r2SCAN+rVV10 gives YPTeS3 in P-1 an energy above hull of 104 meV/atom, a cohesive energy of 4.31 eV/atom, a density of 3.56 g/cm³ and a formation energy with spin-orbit coupling of -1.041 eV/atom.
r2SCAN gives CaMgSi in No. 129 an energy above hull of 25 meV/atom, a cohesive energy of 3.30 eV/atom and a density of 2.20 g/cm³.